Calculated properties

With r²SCAN, we obtain for LiBaPuO3 (P2_1/m) a cell volume per atom of 16.1 Å³ per atom. With r²SCAN, we obtain for PmZnSbO (P4/nmm) a CBM effective mass of 0.20 m_0. Calculations on V6W5Mn (Immm) with r²SCAN yield a cell volume per atom of 14.2 Å³ per atom. With r2SCAN+rVV10, we obtain for C11H9N5O8 (Cc) a cell volume per atom of 9.3 Å³ per atom. Calculations on Sr2MoO5 (C2/m) with r²SCAN yield an average Bader volume of Sr of 18.7 Å3, an average Bader volume of Mo of 11.0 Å3 and an average Bader volume of O of 17.8 Å3. Calculations on La2Ir3AuGe4 (P-4m2) with r²SCAN yield an imaginary part of the interband dielectric function at 3 eV of 11 and an imaginary part of the interband dielectric function at 5 eV of 9.5. With r²SCAN, we obtain for Sc3Ni7Cu2 (R-3m) a Sc 3d partial density of states at the Fermi level per eV per Sc atom of 0.50, a Ni 3d partial density of states at the Fermi level per eV per Ni atom of 0.70 and a Cu 3d partial density of states at the Fermi level per eV per Cu atom of 0.11. With r2SCAN+rVV10, we obtain for La3MgBi5 (P63/mcm) an ε1 at 633 nm of 7.1 and an imaginary part of the dielectric function at 633 nm of 19.